crystal; symmetry; system; functional; remark; result
orthorhombic SrZrO3; No. 62; -1% biaxial strain in the (001) plane; DFT (PBEsol); -; "lowest zone-center optical phonon frequency (negative if imaginary) 92.04 cm^-1; ⟨ε∞⟩ 4.670; long-wavelength index of refraction (isotropic average) 2.161"
LiInTe2; No. 164; +1.5% uniaxial strain along [11-20], other dimensions held; HSE06 hybrid DFT; -; lowest zone-center optical phonon frequency (negative if imaginary) 81.38 cm^-1
Al5PSb4; R3m; -; PET-OMAD-S+D3(BJ) (machine-learned potential); -; "lowest zone-center optical phonon frequency (negative if imaginary) 36.50 cm^-1; κl,avg (300 K) 19.84 W/(m·K); in-plane (⊥ c) lattice thermal conductivity at room temperature 21.82 W/(m·K); directionally averaged lattice thermal conductivity at room temperature without isotope scattering 20.09 W/(m·K)"
In3GaS4; No. 160; on the lattice of In3GaSe4; r2SCAN+D3(BJ); -; lowest zone-center optical phonon frequency (negative if imaginary) 12.64 cm^-1
BaSrZn2O2S2; No. 156; -; DFT (PBEsol); -; "lowest zone-center optical phonon frequency (negative if imaginary) 54.73 cm^-1; ⟨ε∞⟩ 5.034; long-wavelength index of refraction (isotropic average) 2.244; optical anisotropy Δn (ne − no) -0.221"
rock-salt ZnSe; -; +1% biaxial strain in the (001) plane; PET-OMat-S (machine-learned potential); -; lowest zone-center optical phonon frequency (negative if imaginary) -72.63 cm^-1
Be2Zn3CdSe2Te4; No. 5; -1% uniaxial strain along [100]; PET-OMat-S (machine-learned potential); -; lowest zone-center optical phonon frequency (negative if imaginary) 42.05 cm^-1
LuNbAl4; F-43m; -; PBEsol+U; -; lowest zone-center optical phonon frequency (negative if imaginary) 128.8 cm^-1
Al3Rh2; No. 164; -; HSE06 hybrid DFT; -; lowest zone-center optical phonon frequency (negative if imaginary) 171.6 cm^-1
Ti5Si; R32; -; PET-OMat-S (machine-learned potential); -; lowest zone-center optical phonon frequency (negative if imaginary) 136.7 cm^-1
Bi2Ti4O11; C2/m; +1% biaxial strain in the (001) plane; PET-OMat-S (machine-learned potential); -; lowest zone-center optical phonon frequency (negative if imaginary) -31.49 cm^-1
CaSiPAs; I212121; -; DFT (PBEsol); -; lowest zone-center optical phonon frequency (negative if imaginary) 59.46 cm^-1
Sn4SSe3; No. 47; on the lattice of Pb4SSe3; r2SCAN meta-GGA; -; lowest zone-center optical phonon frequency (negative if imaginary) -130.8 cm^-1
Cs2AgCl; No. 123; -; SevenNet-l3i5 (machine-learned potential); -; lowest zone-center optical phonon frequency (negative if imaginary) 29.47 cm^-1
NbTi3Sb2P2; P3m1; +3% uniaxial strain along [0001]; r2SCAN meta-GGA; -; lowest zone-center optical phonon frequency (negative if imaginary) 93.31 cm^-1
W3S5Se; No. 156; -; GFN1-xTB (tight binding); doubtful: it relaxed to a cell whose proportions differ from the given one's by over 8%; lowest zone-center optical phonon frequency (negative if imaginary) 21.35 cm^-1